Computed values

## ordered Mg0.5Zn0.5O (space group No. 26), Co dopant on a Zn site, chemically ordered alloy
DD-RSH-CAM results
nearest-neighbour Co–O distance, charge state +2: 1.78 angstrom
magnitude of the Co displacement from its lattice site for defect charge +2: 0.02 angstrom
nearest-neighbour Co–O distance, charge state +1: 1.85 angstrom
magnitude of the Co displacement from its lattice site for defect charge +1: 0.03 angstrom
nearest-neighbour Co–O distance, charge state 0: 2.00 angstrom
magnitude of the Co displacement from its lattice site for defect charge 0: 0.00 angstrom

## trigonal yttrium oxide fluoride, Co dopant on an Y site
DD-RSH-CAM results
remark: this charge state isn't settled
nearest-neighbour Co–O distance, charge state +4: 1.76 angstrom
magnitude of the Co displacement from its lattice site for defect charge +4: 0.70 angstrom

## ferroelectric lithium metatantalate (space group No. 161), Co at an interstitial site
HSE06 results
remark: this charge state isn't settled
nearest-neighbour Co–O distance, charge state +7: 1.85 angstrom